Computed values

CrNi5 (space group P-62m), Pd incorporated on the Ni sublattice (Pd_Ni) (next to 3 Cr and 9 Ni), 1 in 30 by r²SCAN → length of lattice vector a 4.326 Å, c-axis lattice parameter 4.092 Å, average distance from the dopant site to its 12 nearest neighbors 2.541 Å, volumetric strain based on volume per atom 1.404 %
Rb3Mn2Br7 (space group I4/mmm), (100) slab, 7.9 Å film by r²SCAN (remark: not the ground state) → maximum local spin moment 4.619 μ_B
CuCo2O4 spinel, neutral Co vacancy (V_Co), 28-atom cell, from the pure elements by PBEsol (remark: doubtful) → formation energy E_f 2.99 eV
Rh3Bi2Se2 (space group C2/m), P incorporated on the Se sublattice (P_Se), 12.5% P by r²SCAN → length of lattice vector a 11.46 Å, b lattice parameter 8.383 Å, c-axis lattice parameter 8.329 Å, average distance from the dopant site to its 3 nearest neighbors 2.285 Å, volumetric strain based on volume per atom -1.137 %
VSnO2 (space group R-3m), (11-20) surface, 6.1 Å film by PBEsol (remark: doubtful: the cells may be in different spin or electronic states, so their differences needn't come from the stated change) → net magnetic moment μ 0.18 μ_B/atom
Sc2BiSe (space group R-3m), (10-10) surface, 6.9 Å film by PBEsol → γ_surf 0.79 J/m^2
Cu2SnBr6 (space group R-3), 2D sheet, 4 layers by HISS → computed smallest direct gap 2.148 eV
CaTl3 (space group Pm-3m) by PBEsol → average DOS within approximately ±0.4 eV of the Fermi level 0.526 states/eV per atom
β-V2O5, Ir incorporated on the vanadium sublattice (Ir_V) (4-fold site), 1 in 8 by rVV10 (remark: doubtful) → computed largest eigenvalue gap in the neighborhood of the Fermi level 0.364 eV [observed: undoped V2O5 (Pmmn): band gap = 2.1 eV]
La2Cu2Ga (space group C2/m), Ag incorporated on the Cu sublattice (Ag_Cu), 1 in 14 by SevenNet-l3i5 (machine-learned potential) → ΔE_sub 0.08 eV
RbSrSb (space group P4/nmm) by PBEsol+D3(BJ) → me* 0.21 m_e
LaNi8P2 (space group C2/m), neutral Ni vacancy (V_Ni) (next to 9 Ni and 2 P), 33-atom cell by HSE06 → average DOS within approximately ±0.4 eV of the Fermi level 0.433 states/eV per atom